Relaxed structures from a DFT study of an O vacancy near the interface of Al2O3 on In-terminated InP(001)

They can include metastable forms and reference structures, such as a clean host or a free molecule. Learned potentials proposed many of the starting structures, and made any amorphous part.

A periodic cell (Al58H2In56O97P48, charge +2), relaxed in r2SCAN:
261
Lattice="11.8136 0 0 0 11.8136 0 0.3338 0.4991 31.6408" pbc="T T T"
In 6.495 5.747 0.021
In 0.528 0.113 0.121
O 7.929 10.869 0.143
In 9.025 3.073 0.196
In 11.504 6.372 0.245
In 2.814 3.299 0.258
In 6.088 0.07 0.428
In 2.978 9.11 1.037
In 8.955 9.263 0.992
P 4.546 4.785 1.526
P 7.427 1.805 1.704
P 10.315 4.678 1.716
P 1.559 1.732 1.838
P 7.33 7.515 1.778
P 1.385 7.447 1.871
P 10.675 10.817 1.899
P 4.578 10.683 2.044
In 5.913 3.312 3.137
In 8.979 0.354 3.217
In 0.038 3.227 3.2
In 3.091 6.088 3.217
In 8.863 6.122 3.269
In 0.079 9.145 3.346
In 2.998 0.366 3.4
In 5.994 9.029 3.377
P 4.561 1.825 4.736
P 10.381 1.822 4.748
P 1.567 4.657 4.684
P 7.388 4.675 4.733
P 10.376 7.619 4.712
P 7.522 10.61 4.678
P 4.434 7.618 4.768
P 1.576 10.603 4.801
In 6.019 0.27 6.157
In 11.855 0.296 6.182
In 3.024 3.227 6.21
In 8.893 3.249 6.221
In 0.094 6.165 6.153
In 5.958 6.169 6.216
In 8.944 9.131 6.193
In 3.025 9.133 6.264
P 7.445 1.746 7.682
P 1.535 1.752 7.662
P 4.481 4.705 7.685
P 10.409 4.723 7.65
P 1.523 7.648 7.677
P 7.441 7.673 7.655
P 4.526 10.634 7.662
P 10.399 10.621 7.662
In 3.014 0.276 9.121
In 8.93 0.276 9.139
In 5.965 3.232 9.136
In 11.869 3.234 9.121
In 3.01 6.182 9.136
In 8.939 6.208 9.111
In 5.973 9.144 9.135
In 11.863 9.142 9.128
P 4.471 1.767 10.599
P 10.405 1.758 10.612
P 1.507 4.734 10.6
P 7.457 4.733 10.58
P 4.504 7.641 10.601
P 10.4 7.669 10.615
P 1.518 10.627 10.6
P 7.445 10.617 10.607
In 5.979 0.312 12.04
In 2.986 3.257 12.031
In 8.938 3.273 12.041
In 2.972 9.096 12.008
In 11.858 0.275 12.098
In 6.009 6.198 12.081
In 11.868 6.198 12.096
In 8.909 9.133 12.063
P 4.47 10.581 13.418
P 1.486 1.844 13.539
P 7.448 1.821 13.502
P 4.504 4.69 13.51
P 10.371 4.742 13.581
P 7.5 7.644 13.595
P 1.518 7.689 13.583
P 10.347 10.606 13.562
In 3.013 0.28 14.804
In 3.036 6.162 14.939
In 6 9.22 14.902
In 8.883 0.337 14.968
In 5.949 3.227 15.008
In 11.789 3.264 15.071
In 8.981 6.2 15.148
In 11.719 9.047 15.054
P 1.371 10.792 16.273
P 4.668 1.449 16.352
P 4.61 7.63 16.374
P 7.318 10.781 16.444
P 10.3 1.768 16.549
P 1.628 4.683 16.48
P 7.421 4.65 16.574
P 10.557 7.49 16.74
In 2.964 9.194 17.293
In 3.007 2.831 17.499
In 8.871 9.151 17.51
In 6.33 6.497 17.883
In 11.984 0.5 17.957
In 8.8 3.104 18.119
In 6.042 0.323 18.339
O 1.492 8.04 18.301
In 0.961 6.078 18.484
O 7.367 8.107 18.592
O 1.467 1.973 18.698
O 7.552 1.611 19.137
O 4.214 3.329 19.129
O 2.803 10.143 19.21
H 9.568 4.081 19.311
O 8.61 10.306 19.407
O 3.023 6.037 19.641
O 4.367 0.681 19.73
Al 1.446 9.099 19.679
Al 4.332 4.896 19.836
O 5.672 10.25 19.813
O 0.641 4.528 19.913
O 5.767 5.946 19.873
Al 7.149 9.288 19.881
O 11.219 11.915 19.859
Al 1.105 2.869 20.145
O 11.598 9.46 20.071
Al 4.023 10.842 20.291
Al 10.119 10.529 20.359
O 11.644 6.848 20.632
Al 4.193 2.189 20.683
Al 7.574 1.841 20.878
O 11.496 2.422 21.071
O 2.077 8.325 21.144
Al 2.861 6.791 21.206
O 5.96 2.478 21.295
O 2.475 2.746 21.253
Al 0.286 5.396 21.397
O 7.054 8.175 21.366
Al 11.148 8.302 21.389
O 9.543 9.094 21.374
O 4.33 4.247 21.474
Al 5.996 6.713 21.477
Al 11.531 0.721 21.555
O 8.776 2.783 21.613
O 3.138 10.591 21.84
O 7.311 0.358 21.983
O 10.115 11.541 22.009
O 4.353 6.917 22.142
Al 10.316 3.147 22.222
O 1.935 5.578 22.169
O 4.192 1.046 22.381
O 10.814 4.861 22.491
O 1.13 0.645 22.628
Al 5.728 3.919 22.584
Al 2.838 4.002 22.564
O 6.654 5.471 22.585
Al 8.413 8.381 22.565
O 12.036 9.227 22.728
Al 2.101 9.315 22.674
Al 5.855 1.092 22.837
Al 8.678 11.655 23.023
O 10.076 7.59 23.091
Al 2.81 11.896 23.145
O 10.965 2.199 23.547
O 6.348 2.648 23.679
O 1.525 3.623 23.776
O 4.295 4.526 23.764
Al 10.241 5.965 23.844
O 2.667 7.981 23.799
Al 10.623 9.313 23.76
O 8.831 9.914 23.761
Al 3.744 6.553 23.941
Al 0.993 1.888 24.001
O 7.588 7.695 23.985
O 8.785 1.1 24.217
O 2.317 10.41 24.169
Al 7.102 6.008 24.275
O 8.809 5.176 24.457
O 6.246 12.106 24.491
O 2.714 1.264 24.551
O 11.739 6.245 24.751
O 5.257 6.808 24.828
Al 7.25 1.723 24.854
Al 1.19 4.973 24.927
Al 10.253 1.667 25.21
Al 2.426 9.027 25.243
O 2.738 5.709 25.296
O 6.659 4.749 25.448
Al 8.141 8.821 25.367
O 12.022 1.389 25.499
Al 4.888 4.585 25.482
O 10.923 9.42 25.452
O 6.379 9.509 25.517
O 9.386 7.469 25.801
Al 8.419 4.136 25.945
O 10.169 3.352 26.029
Al 11.432 7.682 26.017
Al 6.056 11.187 26.031
Al 3.607 1.39 26.084
Al 5.389 8.13 26.059
O 4.507 2.974 26.186
O 7.783 2.49 26.275
O 1.28 8.308 26.388
O 3.738 8.693 26.36
O 9.686 0.431 26.509
O 1.064 4.211 26.523
O 4.542 11.799 26.648
O 8.566 9.679 26.895
Al 10.248 10.488 26.939
Al 0.724 0.912 27.067
O 4.455 5.32 27.108
O 6.555 7.416 27.217
Al 11.402 3.552 27.306
Al 2.608 4.986 27.274
O 11.08 6.501 27.311
Al 9.312 6.597 27.329
O 12.028 11.104 27.265
O 2.36 1.393 27.365
O 6.913 12.049 27.362
O 8.594 5.022 27.489
Al 8.392 1.254 27.637
Al 2.604 8.058 27.769
Al 4.816 3.595 27.969
O 11.496 1.946 28.081
O 1.906 6.391 28.104
Al 5.554 6.314 28.313
Al 7.636 8.846 28.291
O 10.787 9.376 28.436
O 3.084 3.733 28.479
Al 5.396 12.088 28.537
O 4.9 1.998 28.623
O 4.147 7.526 28.573
O 6.039 9.674 28.553
O 6.14 4.604 28.697
Al 12.094 6.091 28.674
O 8.813 7.462 28.712
O 8.509 2.639 28.791
Al 0.393 10.312 28.817
O 11.686 4.384 28.875
O 1.992 9.477 28.873
Al 3.079 1.845 28.998
Al 7.864 4.224 28.973
O 9.221 12.094 29.045
O 3.701 11.871 29.315
Al 10.667 1.183 29.48
Al 5.168 8.56 29.579
Al 9.986 8.393 29.729
O 8.44 9.54 29.772
O 6.166 7.124 29.912
O 11.461 7.106 29.875
O 11.787 11.659 29.929
Al 3.016 10.46 29.995
Al 8.072 11.208 30.049
O 6.465 11.983 30.012
O 1.729 2.073 30.166
Al 0.594 3.444 30.24
O 8.145 4.845 30.64
O 4.187 9.36 30.738
O 10.917 2.456 30.766
H 4.292 2.882 30.923
O 1.338 4.71 31.196
O 2.12 10.818 31.444
O 10.379 8.502 31.46

A periodic cell (Al58H2In56O97P48, charge +2), relaxed in r2SCAN:
261
Lattice="11.8136 0 0 0 11.8136 0 0.3338 0.4991 31.6408" pbc="T T T"
In 0.53 0.157 0.116
In 6.541 5.766 0.097
In 11.474 6.402 0.147
In 9.016 3.09 0.197
O 7.834 10.8 0.179
In 2.811 3.358 0.265
In 6.043 0.071 0.473
In 8.955 9.249 0.991
In 2.944 9.134 1.075
P 4.555 4.81 1.542
P 7.419 1.813 1.696
P 10.32 4.714 1.681
P 1.564 1.766 1.832
P 1.353 7.439 1.833
P 7.348 7.525 1.831
P 10.67 10.826 1.863
P 4.55 10.688 2.088
In 8.977 0.358 3.206
In 5.912 3.316 3.15
In 11.844 3.254 3.19
In 3.072 6.105 3.216
In 8.885 6.118 3.296
In 0.07 9.149 3.329
In 2.974 0.391 3.422
In 5.99 9.04 3.408
P 4.562 1.829 4.743
P 10.382 1.828 4.729
P 1.564 4.664 4.681
P 7.396 4.669 4.737
P 10.388 7.627 4.718
P 7.531 10.619 4.679
P 4.423 7.617 4.772
P 1.562 10.601 4.794
In 6.019 0.268 6.166
In 11.845 0.296 6.181
In 3.02 3.23 6.215
In 8.896 3.237 6.229
In 0.098 6.166 6.165
In 5.955 6.162 6.218
In 8.945 9.129 6.2
In 3.015 9.135 6.269
P 10.414 4.712 7.648
P 7.444 7.662 7.649
P 1.536 1.742 7.654
P 7.451 1.734 7.685
P 4.485 4.695 7.684
P 1.529 7.641 7.683
P 4.529 10.625 7.66
P 10.402 10.615 7.661
In 3.015 0.266 9.123
In 8.931 0.26 9.149
In 5.965 3.217 9.141
In 11.871 3.217 9.126
In 3.014 6.168 9.142
In 8.941 6.193 9.113
In 5.974 9.128 9.138
In 11.861 9.13 9.134
P 4.475 1.749 10.599
P 10.413 1.736 10.611
P 1.516 4.712 10.597
P 7.465 4.71 10.574
P 4.516 7.617 10.599
P 10.402 7.65 10.613
P 1.525 10.608 10.594
P 7.453 10.592 10.607
In 5.983 0.286 12.04
In 2.992 3.238 12.043
In 8.939 3.245 12.044
In 2.978 9.071 12.004
In 11.864 0.246 12.101
In 6.02 6.168 12.086
In 11.872 6.173 12.093
In 8.91 9.105 12.078
P 4.484 10.543 13.405
P 1.498 1.807 13.534
P 7.454 1.787 13.498
P 4.522 4.663 13.515
P 10.375 4.717 13.567
P 7.503 7.609 13.602
P 1.53 7.657 13.57
P 10.361 10.573 13.564
In 3.033 0.24 14.798
In 3.064 6.154 14.938
In 5.995 9.179 14.913
In 8.885 0.298 14.971
In 5.958 3.184 15.022
In 11.784 3.225 15.052
In 11.739 9.009 15.056
In 8.987 6.158 15.157
P 4.705 1.371 16.345
P 1.402 10.743 16.266
P 1.653 4.631 16.429
P 4.6 7.625 16.414
P 7.345 10.71 16.438
P 10.29 1.75 16.529
P 7.431 4.61 16.576
P 10.576 7.448 16.735
In 3.017 2.76 17.439
In 2.968 9.189 17.393
In 8.895 9.103 17.559
In 11.958 0.441 17.9
In 6.361 6.477 17.875
In 8.785 3.047 18.155
O 1.471 8.011 18.329
In 0.991 6.029 18.417
In 6.093 12.02 18.362
O 1.478 1.896 18.631
O 7.412 8.045 18.638
O 7.581 1.524 19.084
O 4.21 3.26 19.073
H 9.625 4.061 19.263
O 2.739 10.117 19.321
O 8.627 10.251 19.407
O 3.056 5.952 19.57
O 4.406 0.587 19.747
O 0.677 4.46 19.844
Al 4.375 4.817 19.782
O 5.802 5.867 19.84
Al 1.391 8.997 19.758
O 5.664 10.111 19.788
O 11.205 11.79 19.78
Al 7.196 9.218 19.96
Al 1.154 2.799 20.078
O 11.615 9.404 20.286
Al 4.068 10.752 20.319
Al 10.101 10.434 20.436
Al 4.271 2.146 20.619
O 11.776 6.87 20.712
Al 7.555 1.692 20.859
O 11.595 2.249 21.023
O 6.008 2.575 21.118
Al 2.914 6.68 21.14
O 2.248 8.262 21.126
O 2.512 2.655 21.196
Al 0.336 5.334 21.317
Al 11.637 0.543 21.43
O 4.329 4.215 21.441
Al 6.047 6.629 21.444
O 7.059 8.086 21.407
O 9.486 9.066 21.418
O 8.812 2.646 21.509
Al 11.045 8.203 21.619
O 7.149 12.086 21.822
O 3.264 10.54 21.999
Al 10.354 2.931 22.104
O 1.98 5.493 22.15
O 4.396 6.81 22.095
O 10.27 11.452 22.059
O 10.854 4.632 22.273
O 4.244 1.11 22.375
Al 5.788 3.808 22.472
Al 2.883 3.906 22.504
O 6.689 5.37 22.55
O 1.16 0.531 22.641
Al 8.436 8.325 22.64
Al 2.213 9.189 22.629
Al 5.916 0.916 22.846
O 9.932 7.225 22.825
O 0.358 9.06 22.84
Al 2.887 11.97 23.072
Al 10.192 5.672 23.529
O 10.986 2.197 23.575
O 6.424 2.557 23.579
Al 9.38 11.238 23.569
O 1.605 3.486 23.733
O 4.295 4.492 23.747
O 8.426 9.792 23.749
Al 3.779 6.402 23.83
O 2.867 7.955 23.779
Al 0.968 1.817 23.978
O 7.543 7.555 24.07
Al 7.189 5.865 24.207
O 8.883 0.96 24.276
O 2.029 10.269 24.307
O 8.844 5.053 24.434
Al 12.061 9.903 24.384
O 11.655 5.917 24.542
O 2.732 1.139 24.573
O 6.224 12.09 24.561
Al 7.338 1.649 24.763
Al 1.202 4.801 24.847
O 5.165 6.684 24.878
O 10.604 10.665 24.9
O 2.654 5.705 25.248
Al 2.383 8.76 25.24
Al 8.035 8.879 25.236
Al 10.27 1.707 25.258
O 12.049 1.45 25.533
Al 4.924 4.657 25.465
O 6.688 4.722 25.452
O 0.626 8.534 25.579
O 6.202 9.467 25.576
Al 11.249 7.24 25.667
O 9.51 7.631 25.739
Al 8.413 4.096 25.967
Al 3.636 1.418 26.094
O 10.162 3.37 26.085
Al 5.315 8.018 26.057
Al 6.046 11.183 26.089
O 7.769 2.452 26.215
O 4.466 3.05 26.189
O 1.07 4.203 26.508
O 3.534 8.475 26.508
O 9.693 0.609 26.689
O 4.542 11.827 26.719
O 8.51 9.762 26.762
Al 10.164 10.679 26.826
Al 0.759 0.959 27.087
O 4.451 5.402 27.115
O 0.294 11.108 27.142
Al 2.606 5.044 27.176
O 11.045 6.348 27.17
Al 9.282 6.656 27.243
Al 11.413 3.586 27.32
O 6.498 7.425 27.255
O 2.385 1.454 27.373
O 6.905 12.056 27.441
O 8.53 5.104 27.455
Al 8.335 1.339 27.689
O 1.848 6.537 27.925
Al 4.776 3.672 27.967
O 11.549 1.995 28.115
Al 2.775 8.038 28.108
Al 7.612 8.929 28.21
O 10.732 9.515 28.327
Al 5.596 6.342 28.405
O 3.044 3.836 28.466
O 4.873 2.075 28.629
Al 12.061 6.146 28.579
O 8.831 7.563 28.599
O 6.001 9.679 28.566
Al 5.365 12.162 28.557
Al 0.382 10.359 28.731
O 8.455 2.752 28.761
O 6.109 4.649 28.75
O 11.702 4.449 28.876
O 4.199 7.457 28.865
O 1.995 9.492 28.879
Al 3.064 1.926 29.008
Al 7.846 4.324 28.982
O 9.172 12.233 29.178
O 3.67 11.943 29.341
Al 10.687 1.224 29.485
Al 9.962 8.509 29.632
O 11.509 7.246 29.74
Al 5.28 8.601 29.723
O 8.423 9.626 29.678
O 11.833 11.695 29.855
O 6.315 7.185 29.976
Al 3.022 10.526 30.03
O 6.407 12.023 30.05
Al 8.024 11.263 30.074
O 1.729 2.14 30.185
Al 0.597 3.509 30.244
O 8.174 4.908 30.648
O 10.928 2.504 30.763
O 4.198 9.429 30.771
H 4.265 2.965 30.887
O 1.334 4.793 31.186
O 10.324 8.513 31.372
O 2.098 10.84 31.462

A periodic cell (Al58H2In56O97P48, charge +2), relaxed in r2SCAN:
261
Lattice="11.8136 0 0 0 11.8136 0 0.3338 0.4991 31.6408" pbc="T T T"
In 0.493 0.1 0.112
In 6.545 5.726 0.074
O 7.859 10.832 0.121
In 9.037 3.051 0.197
In 2.849 3.275 0.266
In 11.423 6.484 0.257
In 6.045 0.091 0.402
In 8.907 9.273 1
In 2.941 9.136 1.078
P 4.553 4.784 1.531
P 7.417 1.796 1.692
P 10.32 4.693 1.692
P 1.543 1.723 1.832
P 7.328 7.509 1.818
P 1.357 7.454 1.883
P 10.65 10.806 1.888
P 4.566 10.699 2.05
In 5.91 3.302 3.14
In 8.964 0.354 3.215
In 0.039 3.236 3.189
In 3.079 6.081 3.211
In 8.869 6.108 3.287
In 2.978 0.373 3.405
In 5.975 9.038 3.387
In 0.058 9.152 3.361
P 4.552 1.821 4.735
P 10.373 1.827 4.731
P 1.56 4.655 4.681
P 7.382 4.663 4.733
P 10.369 7.615 4.722
P 7.514 10.61 4.678
P 4.415 7.615 4.761
P 1.562 10.604 4.802
In 6.007 0.266 6.156
In 11.839 0.298 6.177
In 3.016 3.223 6.208
In 8.885 3.237 6.221
In 0.088 6.159 6.156
In 5.945 6.163 6.206
In 8.93 9.126 6.197
In 3.007 9.127 6.262
P 10.4 4.713 7.643
P 7.427 7.662 7.646
P 1.526 1.746 7.652
P 7.436 1.737 7.678
P 4.474 4.699 7.678
P 1.514 7.641 7.676
P 4.514 10.626 7.652
P 10.391 10.616 7.655
In 3.004 0.268 9.112
In 8.918 0.265 9.134
In 5.956 3.225 9.131
In 11.858 3.222 9.114
In 3.002 6.172 9.13
In 8.927 6.197 9.101
In 5.959 9.133 9.125
In 11.851 9.135 9.125
P 10.397 1.745 10.599
P 4.461 1.756 10.587
P 1.498 4.722 10.584
P 7.45 4.721 10.571
P 4.497 7.629 10.59
P 10.385 7.657 10.602
P 1.514 10.616 10.589
P 7.434 10.602 10.591
In 5.968 0.296 12.024
In 2.975 3.248 12.019
In 8.93 3.257 12.031
In 2.968 9.082 11.998
In 11.85 0.26 12.085
In 6.003 6.188 12.072
In 11.854 6.18 12.078
In 8.892 9.118 12.054
P 4.474 10.56 13.405
P 1.476 1.831 13.519
P 7.443 1.796 13.482
P 4.494 4.683 13.492
P 10.339 10.587 13.54
P 10.366 4.723 13.564
P 7.484 7.634 13.591
P 1.505 7.671 13.555
In 2.997 0.254 14.771
In 3.028 6.16 14.919
In 5.999 9.216 14.915
In 8.884 0.319 14.952
In 5.94 3.208 14.975
In 11.705 9.021 15.029
In 11.78 3.243 15.061
In 8.973 6.182 15.127
P 1.352 10.77 16.227
P 4.655 1.429 16.306
P 1.628 4.668 16.448
P 4.569 7.643 16.37
P 7.353 10.757 16.448
P 10.297 1.744 16.532
P 7.413 4.623 16.532
P 10.559 7.456 16.721
In 2.918 9.199 17.319
In 3 2.808 17.466
In 8.889 9.109 17.538
In 6.302 6.463 17.816
In 11.962 0.435 17.939
In 8.796 3.089 18.091
In 6.029 0.334 18.282
O 1.449 8.041 18.309
In 0.964 6.063 18.448
O 7.333 8.065 18.549
O 1.44 1.943 18.625
O 7.542 1.602 19.089
O 4.237 3.322 19.068
O 2.684 10.2 19.208
H 9.567 4.095 19.254
O 8.59 10.197 19.477
O 2.998 5.988 19.597
O 5.605 10.247 19.637
O 4.375 0.698 19.703
Al 1.384 9.067 19.716
Al 4.332 4.879 19.788
O 5.766 5.925 19.818
Al 7.056 9.271 19.796
O 11.223 11.79 19.822
O 0.586 4.494 19.85
Al 1.076 2.832 20.074
O 11.554 9.379 20.191
Al 3.998 10.857 20.207
Al 10.085 10.409 20.447
Al 4.207 2.207 20.643
O 11.78 6.892 20.711
Al 7.561 1.847 20.832
O 11.512 2.313 21.023
O 2.468 2.744 21.142
O 2.243 8.341 21.086
O 5.973 2.534 21.243
Al 2.847 6.739 21.168
Al 0.308 5.362 21.345
O 6.881 8.269 21.333
O 4.333 4.231 21.433
Al 5.988 6.711 21.407
Al 11.55 0.603 21.499
O 8.787 2.779 21.535
O 9.524 8.93 21.526
Al 11.187 8.268 21.616
O 3.297 10.624 21.833
O 7.264 0.428 21.952
O 10.054 11.542 21.956
Al 10.334 3.063 22.148
O 1.947 5.505 22.143
O 4.359 6.838 22.074
O 4.168 1.176 22.378
O 10.799 4.791 22.355
Al 2.856 3.935 22.481
Al 5.762 3.962 22.535
O 6.693 5.525 22.547
O 1.154 0.567 22.602
Al 8.124 8.7 22.558
Al 2.32 9.306 22.608
O 0.485 9.348 22.701
Al 5.843 1.165 22.825
Al 8.628 11.694 23.004
Al 2.875 11.892 23.14
O 10.696 7.553 23.326
O 10.977 2.2 23.535
O 6.386 2.724 23.641
O 8.207 10.1 23.626
O 1.624 3.462 23.714
O 4.338 4.562 23.733
Al 10.326 5.844 23.725
O 2.794 7.916 23.736
Al 3.819 6.462 23.863
Al 0.977 1.778 23.965
O 7.872 7.692 23.999
O 8.758 1.153 24.212
Al 7.19 6.051 24.237
Al 11.442 9.037 24.172
O 2.489 10.349 24.163
O 8.868 5.196 24.443
O 6.139 0.42 24.507
O 2.701 1.188 24.58
O 11.736 5.718 24.79
O 5.296 6.818 24.789
Al 7.226 1.777 24.85
Al 1.318 4.682 24.931
O 10.312 9.925 25.131
Al 10.235 1.682 25.2
Al 2.423 8.91 25.154
Al 8.657 9.002 25.163
O 2.758 5.621 25.3
O 6.706 4.8 25.418
O 12.002 1.369 25.484
Al 4.936 4.625 25.476
O 0.712 8.386 25.491
O 6.014 9.577 25.505
O 9.709 7.473 25.849
Al 8.435 4.15 25.936
Al 11.465 7.042 25.931
Al 5.331 8.118 26.05
Al 5.977 11.222 25.988
Al 3.593 1.415 26.094
O 10.167 3.351 26.064
O 4.487 3.024 26.188
O 7.737 2.534 26.291
O 3.491 8.443 26.467
O 9.643 0.517 26.553
O 1.154 4.085 26.578
O 4.509 11.848 26.713
O 8.465 9.654 26.822
Al 10.147 10.579 26.873
Al 0.715 0.905 27.051
O 4.495 5.369 27.122
Al 2.654 4.995 27.239
O 12.03 11.069 27.175
Al 11.417 3.555 27.335
O 6.467 7.443 27.268
O 2.338 1.426 27.373
O 11.093 6.184 27.389
Al 9.349 6.577 27.352
O 6.888 12.053 27.351
O 8.545 5.049 27.481
Al 8.346 1.29 27.642
Al 4.818 3.614 27.987
O 1.848 6.477 27.96
O 11.494 1.929 28.081
Al 2.765 8.009 28.06
Al 7.548 8.845 28.19
Al 5.596 6.311 28.388
O 10.732 9.415 28.372
O 3.104 3.798 28.517
Al 5.361 12.087 28.503
O 4.876 2.011 28.626
O 5.964 9.675 28.597
O 8.804 7.482 28.665
O 8.526 2.662 28.807
O 6.14 4.602 28.752
Al 0.33 6.023 28.786
O 4.181 7.427 28.842
Al 0.356 10.312 28.755
O 11.745 4.323 28.943
O 1.974 9.449 28.865
Al 3.072 1.846 28.998
Al 7.871 4.238 28.985
O 9.185 12.108 29.061
O 3.671 11.874 29.32
Al 10.647 1.178 29.465
Al 9.909 8.472 29.669
Al 5.246 8.563 29.721
O 8.372 9.555 29.684
O 11.527 7.178 29.855
O 11.787 11.647 29.877
O 6.285 7.145 29.973
Al 3.004 10.471 30.017
Al 8.014 11.21 30.019
O 6.422 12.008 29.995
O 1.756 2.044 30.193
Al 0.63 3.401 30.297
O 8.183 4.851 30.649
O 10.938 2.409 30.794
O 4.166 9.373 30.784
H 4.346 2.806 30.998
O 1.396 4.697 31.184
O 10.293 8.528 31.402
O 2.076 10.798 31.448
